First-principles data

An O atom (neighbours Ga at 1.86 Å (which has 4 O), Ga at 1.88 Å (4 O), Zn at 1.90 Å (3 O); 2.85 Å from the defect) at an O vacancy (charge +2; the missing O was bonded to 1 In, 1 Ga and 2 Zn; nearest metals Ga at 2.5 Å, In at 2.6 Å, Zn at 2.6 Å, Zn at 3.4 Å and Ga at 3.5 Å) in amorphous multicomponent oxide with In, Ga and Zn cations in a mole ratio of 1:2:1 was studied in r²SCAN ΔSCF (remark: not checked against measurements; a learned potential made the glass; without the cell's charged background, about 0.2 eV higher per unit of positive charge), where its oxygen 1s core-level binding energy minus its mean value in the film without defects equals 1.01 eV. Within LAK ΔSCF on r²SCAN geometries, an O atom (neighbours Ga at 1.86 Å (which has 5 O), Zn at 2.08 Å (5 O), In at 2.25 Å (5 O); 3.36 Å from the defect) at an O vacancy with one H 3.2 Å away (charge -1; as H on metal; the missing O was bonded to 3 In and 1 Ga; the metals nearest to the vacant site are Zn at 1.4 Å, In at 1.8 Å, In at 2.3 Å, Ga at 3.0 Å and Ga at 3.5 Å) in low-density a-InGaZnO4 (ρ = 5.53 g/cm³) (remark: not checked against measurements; a learned potential made the glass; metals trap two of the electrons, and in HSE06 such forms are almost never as stable as charge +1; includes a lasting rearrangement of the glass; without the cell's charged background, about 0.2 eV higher per unit of positive charge) is found to have an oxygen 1s core-level binding energy minus its mean value in the film without defects of -1.28 eV. An O atom (neighbours Ga at 1.89 Å (which has 5 O), Ga at 1.91 Å (5 O), In at 2.11 Å (5 O)) in non-crystalline In-Ga oxide of metal composition In:Ga = 1:2 (undefected host, quenched structure no. 5) was studied in HSE06 ΔSCF on r²SCAN geometries (remark: not checked against measurements; a learned potential made the glass), where its oxygen 1s core-level binding energy minus its mean value in the film without defects equals -0.14 eV. An O atom (neighbours In at 2.01 Å (which has 6 O), In at 2.10 Å (5 O), In at 2.14 Å (6 O)) in glassy In2O3 (undefected host, quenched structure no. 5) was studied in LAK ΔSCF on r²SCAN geometries (remark: not checked against measurements; a learned potential made the glass), where its oxygen 1s core-level binding energy minus its mean value in the film without defects equals -0.09 eV. An O atom (bonded to 2 Si at 1.62 Å with an angle of 116°; 3.7 Å from the defect's centre; 1.7 Å into the amorphous SiO2 from the interface) at an O vacancy (charge +2; 0.6 Å into the amorphous SiO2 from the interface) in a stack of amorphous SiO2 with an orthorhombic Hf0.5Zr0.5O2(100) overlayer was studied in PBEsol ΔSCF on HSE06 geometries (remark: atoms' shifts narrowly missed their lab check; one small model of the interface; the alloy is an ordered stand-in; includes a wider rearrangement of the stack; atoms move off their sites; includes this model's interface dipole), where its O 1s core-level binding-energy shift relative to the mean line inside the defect-free orthorhombic Hf0.5Zr0.5O2 equals 1.95 eV, its initial-state part of the O 1s CLS referenced to the defect-free o-Hf0.5Zr0.5O2 mean line equals 0.66 eV and its final-state contribution to the O 1s core-level shift relative to the average line inside defect-free orthorhombic Hf0.5Zr0.5O2 equals 1.29 eV. Within HSE06 ΔSCF on r²SCAN geometries, an O atom (neighbours Ga at 1.86 Å (which has 4 O), Ga at 1.87 Å (4 O), Ga at 1.92 Å (4 O); 3.98 Å from the defect) at an O vacancy holding one H (charge +1; as H on metal; the missing O was bonded to 2 Ga and 1 Zn; nearest metals Ga at 1.7 Å, Zn at 2.0 Å, Ga at 2.5 Å, Zn at 2.9 Å and Ga at 3.1 Å) in non-crystalline Ga-Zn oxide of metal composition Ga:Zn = 2:1 (remark: not checked against measurements; a learned potential made the glass; includes a lasting rearrangement of the glass; without the cell's charged background, about 0.2 eV higher per unit of positive charge) is found to have an oxygen 1s core-level binding energy minus its mean value in the film without defects of 0.47 eV. Within HSE06 ΔSCF on r²SCAN geometries, B_{Be}-v_{O} in bromellite (BeO) (charge +1, atom: O with 1 B at 1.53 Å and 3 Be at 1.71 to 1.74 Å, 1.5 Å from the defect) (remark: such values missed their lab check) is found to have an O 1s core-level binding energy shift from the defect-free crystal of 1.23 eV. Within PBEsol ΔSCF on r²SCAN+rVV10 geometries, an O atom (bonded to 3 Co of the surface) of the adsorbed product of the step OMe* → O* + CH3* (earlier: OMe is adsorbed alone) on bare Co(0001) (coverage 1.19 per nm²) (remark: not checked against measurements; the product may have lower forms) is found to have a core-level O 1s binding-energy shift (relative to O bonded to H and C in gaseous MeOH, after adding the adsorbate-free surface's work function) of -4.41 eV. An O atom (neighbours Ga at 1.84 Å (which has 4 O), Ga at 1.85 Å (4 O), In at 2.20 Å (6 O)) in non-crystalline In-Ga oxide of metal composition In:Ga = 1:1 (undefected host, quenched structure no. 6) was studied in HSE06 ΔSCF on r²SCAN geometries (remark: not checked against measurements; a learned potential made the glass), where its oxygen 1s core-level binding energy minus its mean value in the film without defects equals -0.28 eV. An O atom (in C3H7O; bonded to C, and to Ti of the surface) of the adsorbed product of the step Ti(OiPr)4 → Ti(OiPr)3* + OiPr* on pristine TiN (100) facet (areal coverage of 0.86 per square nanometer) was studied in RPBE ΔSCF on r²SCAN+rVV10 geometries (remark: not checked against measurements; not fully relaxed in its magnetic state; the product may have lower forms; the hole is probably overscreened in this small cell), where its core-level O 1s binding-energy shift (relative to O bonded to C and Ti in gaseous Ti(OiPr)4, after adding the adsorbate-free surface's work function) equals -2.34 eV. An O atom (neighbours In at 2.11 Å (which has 5 O), In at 2.12 Å (6 O), In at 2.13 Å (4 O); 2.41 Å from the defect) at an O vacancy (charge +2; the missing O was bonded to 4 In; nearest metals In at 2.4 Å, In at 2.4 Å, In at 2.6 Å, In at 2.7 Å and In at 3.6 Å) in amorphous In-Zn oxide (In:Zn = 5:1) was studied in HSE06 ΔSCF on r²SCAN geometries (remark: not checked against measurements; a learned potential made the glass; without the cell's charged background, about 0.2 eV higher per unit of positive charge), where its oxygen 1s core-level binding energy minus its mean value in the film without defects equals 0.33 eV. Within HSE06 ΔSCF, an O atom (bonded to 3 Hf at 2.10 to 2.20 Å; 2.5 Å from the defect's centre; 2.4 Å into the amorphous HfO2 from the interface) at a Si dangling bond (backed by three Si) with added OH (charge 0; 0.5 Å into the amorphous HfO2 from the interface) in a stack of Si(001) with an overlayer of HfO2 (remark: atoms' shifts narrowly missed their lab check; one small model of the interface) is found to have a XPS binding-energy shift of O 1s from the same atom's defect-free value of 0.31 eV. Within PBEsol ΔSCF on HSE06 geometries, an O atom (bonded to 3 Al at 1.73 to 1.86 Å; 2.4 Å from the defect's centre; 3.4 Å into the amorphous Al2O3 from the interface at the N face (000-1) of GaN) at interstitial H (charge -1; 5.2 Å into the amorphous Al2O3 from the interface at the Ga face (0001) of GaN) in a stack of Al2O3 on GaN(0001) (remark: atoms' shifts narrowly missed their lab check; one small model of the interface; the glass has partly ordered; atoms move off their sites) is found to have an O 1s XPS peak shift toward higher binding energy from the average position inside the amorphous Al2O3 before the defect is introduced of -1.73 eV, an O 1s initial-state shift with respect to the average binding energy in the interior of the amorphous Al2O3 without the defect of -1.71 eV and a total minus initial-state O 1s BE shift, both measured from the mean line inside the amorphous Al2O3 with the defect absent of -0.02 eV. An O atom (neighbours Ga at 1.79 Å (which has 4 O), Ga at 1.88 Å (5 O), Ga at 2.21 Å (5 O); 3.57 Å from the defect) at an O vacancy (charge +2; the missing O was bonded to 1 In, 2 Ga and 1 Zn; nearest metals In at 2.4 Å, Ga at 2.5 Å, Zn at 2.7 Å, Ga at 2.8 Å and Zn at 3.2 Å) in amorphous multicomponent oxide with In, Ga and Zn cations in a mole ratio of 1:4:1 was studied in r²SCAN ΔSCF (remark: not checked against measurements; a learned potential made the glass; includes a lasting rearrangement of the glass; without the cell's charged background, about 0.2 eV higher per unit of positive charge), where its oxygen 1s core-level binding energy minus its mean value in the film without defects equals -0.43 eV. An O atom (neighbours Zn at 2.01 Å (which has 4 O), Zn at 2.04 Å (4 O), In at 2.13 Å (5 O), In at 2.15 Å (5 O); 3.94 Å from the defect) at an O vacancy holding one H (charge +1; as H on metal; the missing O was bonded to 3 In; nearest metals In at 1.9 Å, In at 2.3 Å, In at 2.6 Å, Zn at 3.3 Å and Zn at 3.3 Å) in non-crystalline In-Zn oxide of metal composition In:Zn = 1:1 was studied in HSE06 ΔSCF on r²SCAN geometries (remark: not checked against measurements; a learned potential made the glass; includes a lasting rearrangement of the glass; without the cell's charged background, about 0.2 eV higher per unit of positive charge), where its oxygen 1s core-level binding energy minus its mean value in the film without defects equals -0.21 eV. La on Zr's site next to Ti on Zr's site in monoclinic ZrO2 (P21/c) (charge -1, atom: O with 1 Ti at 1.81 Å, 1 Zr at 2.16 Å and 1 La at 2.35 Å, 1.8 Å from the defect) was studied in r²SCAN ΔSCF (remark: such values missed their lab check), where its O 1s binding energy shift with respect to the corresponding site in the pristine bulk equals -0.12 eV, its O 1s core-level binding energy shift relative to the average over O sites in the perfect crystal equals -0.35 eV, its initial-state component of the oxygen 1s XPS chemical shift, referenced to the same crystallographic site in the defect-free host equals 0.08 eV and its ΔEB(O 1s) due to final-state effects (vs. the same site in the pristine host) equals -0.20 eV.